Computed values

crystal  symmetry  system  functional  remark  result
ScAg5As  P4/mmm  -  MACE-MPA-0 (machine-learned potential)  -  volume 20 Å³ per atom
Ti2Co4IrPt  P4/mmm, #123  -  r2SCAN-L  -  density of states within about 0.2 eV of the Fermi level 0.949 states/eV per atom
CePd2Zn3  P6/mmm, #191  -  r2SCAN meta-GGA  doubtful  volume 18 Å³ per atom
NaHg2GaS4  I-42m, #121  -  GGA-PBEsol  -  lowest optical phonon at the zone centre (negative if imaginary) 23.55 cm⁻¹
SrLaF5  P4/mmm  -  GGA-PBEsol  doubtful  electron effective mass 8.64 electron masses
MgSiO3 post-perovskite  Cmcm  -1.2% uniaxial strain along [100]  HSE06 hybrid DFT  -  electron effective mass 0.39 electron masses
Ta3Co7FeAl  P3m1, #156  -  r2SCAN meta-GGA  -  density of states within about 0.4 eV of the Fermi level 1.019 states/eV per atom; spin polarisation near the Fermi level -23.12 %; largest spin moment on one atom 2.642 μB
ScCo5  P6/mmm, #191  -  GGA-PBEsol  -  formation energy -0.1 eV per atom
cadmium titanate (CdTiO3)  Pnma, #62  -  mBJ  -  median energy of the optical transitions 6.166 eV
Ga2GeN  P63/mmc  at 6 GPa  rSCAN  -  computed band gap 0.0 eV
ReCoGe  P-62m  -  MS-PBEl  -  density of states within about 0.2 eV of the Fermi level 0.429 states/eV per atom; spin polarisation near the Fermi level -3.45 %; largest spin moment on one atom 0.904 μB
Ta2VWC3  Cm, #8  -  GGA-PBEsol  -  formation energy -0.5 eV per atom
Co3Ni  Pmmn  -  EAM (force field)  -  lowest optical phonon at the zone centre (negative if imaginary) 130.3 cm⁻¹
Mn2MoS2Se4  P3m1, #156  -  HSEsol  -  largest spin moment on one atom 3.741 μB
α-nitrogen  Pa-3, #205  at 1.5 gigapascals  rev-vdW-DF2  doubtful: the pseudopotential, basis or grid may have caused an error  volume 17 Å³ per atom
TaRuAl  Amm2, #38  -  GGA-PBEsol  -  volume 15 Å³ per atom